Calculated properties

HSE06+D3 run on HfSn2S6 (No. 162), two-dimensional structure, 1-layer slab finished: calculated smallest direct gap = 2.130 eV